Simulation summary

H elimination from adsorbed cyclo[CH2CH2CH2CH2CH2] to adsorbed cyclo[CH2CH2CH2CH2CH] plus adsorbed H on the Al-terminated RuAl(100) surface was studied in harmonic transition-state theory on rev-vdW-DF2 (remark: this method missed its lab check on barriers), where its log10(kf/s⁻¹) at 200 °C equals 0.1, its log10(kf/s⁻¹) at 300 °C equals 2.1, its log10(kf/s⁻¹) at 400 °C equals 3.5, its log10 of the reverse reaction rate per site in s⁻¹ at unit coverages and 300 °C equals 2.3 and its log10 of the reactive sticking coefficient at 300 °C equals -10.1.

the reaction CH2NCH2* → CH2NCH* + H* on Mo/Si-terminated tetragonal MoSi2(110) was studied in harmonic transition-state theory on r²SCAN+rVV10//rev-vdW-DF2 (remark: the same calculation in rev-vdW-DF2 missed its lab check on barriers), where its log10(kf/s⁻¹) at 200 °C equals 7.6, its log10(kf/s⁻¹) at 300 °C equals 8.6, its log10(kf/s⁻¹) at 400 °C equals 9.3 and its log10 of the reverse reaction rate per site in s⁻¹ at unit coverages and 300 °C equals 8.8.

Within harmonic transition-state theory on r²SCAN+rVV10//rev-vdW-DF2, *Al(CH3)F → *Al(CH3) + *F on the Al/Ni-terminated NiAl(110) facet (remark: the same calculation in rev-vdW-DF2 missed its lab check on barriers) is found to have a log10(kf/s⁻¹) at 200 °C of 4.4, a log10(kf/s⁻¹) at 300 °C of 6.0, a log10(kf/s⁻¹) at 400 °C of 7.0 and a log10 of the reverse reaction rate per site in s⁻¹ at unit coverages and 300 °C of 12.7.

the elementary step N(CH3)2* + * → CH3NCH2* + H* on θ-CuAl2(001) with Al termination was studied in harmonic transition-state theory on r²SCAN+rVV10//rev-vdW-DF2 (remark: the same calculation in rev-vdW-DF2 missed its lab check on barriers; the barrier may be too low, as DFT didn't follow the whole path), where its log10(kf/s⁻¹) at 200 °C equals 1.7, its log10(kf/s⁻¹) at 300 °C equals 3.7, its log10(kf/s⁻¹) at 400 °C equals 5.1 and its log10 of the reverse reaction rate per site in s⁻¹ at unit coverages and 300 °C equals 2.0.

Within harmonic transition-state theory on rev-vdW-DF2, the elementary step Ti(cyclo[CCHCHCHCHCH])(C6H6)* → Ti(C6H6)* + cyclo[CCHCHCHCHCH]* over Al3Ti(110) with Al termination (remark: this method missed its lab check on barriers) is found to have a log10(kf/s⁻¹) at 200 °C of 11.5, a log10(kf/s⁻¹) at 300 °C of 11.7, a log10(kf/s⁻¹) at 400 °C of 11.9 and a log10 of the reverse reaction rate per site in s⁻¹ at unit coverages and 300 °C of 8.3.

Within harmonic transition-state theory on r²SCAN+rVV10//rev-vdW-DF2, NHN(a) → NH(a) + N(a) on the Ir(211) facet (remark: the same calculation in rev-vdW-DF2 missed its lab check on barriers) is found to have a log10(kf/s⁻¹) at 200 °C of 7.0, a log10(kf/s⁻¹) at 300 °C of 7.9, a log10(kf/s⁻¹) at 400 °C of 8.6 and a log10 of the reverse reaction rate per site in s⁻¹ at unit coverages and 300 °C of -3.6.

CHCO(a) → CHC(a) + O(a) on the Pt(111) facet was studied in harmonic transition-state theory on r²SCAN+rVV10//rev-vdW-DF2 (remark: the same calculation in rev-vdW-DF2 missed its lab check on barriers), where its log10(kf/s⁻¹) at 200 °C equals -15.9, its log10(kf/s⁻¹) at 300 °C equals -10.9, its log10(kf/s⁻¹) at 400 °C equals -7.4 and its log10 of the reverse reaction rate per site in s⁻¹ at unit coverages and 300 °C equals 0.3.

SiH3F* → SiH2F* + H* on the Si-terminated C54-TiSi2(111) surface was studied in harmonic transition-state theory on r²SCAN+rVV10//rev-vdW-DF2 (remark: the same calculation in rev-vdW-DF2 missed its lab check on barriers; DFT didn't follow the whole path; the saddle is mainly another motion than the bond's breaking), where its log10(kf/s⁻¹) at 200 °C equals 10.0, its log10(kf/s⁻¹) at 300 °C equals 10.4, its log10(kf/s⁻¹) at 400 °C equals 10.8, its log10 of the reverse reaction rate per site in s⁻¹ at unit coverages and 300 °C equals 8.6 and its log10 of the reactive sticking coefficient at 300 °C equals -1.1.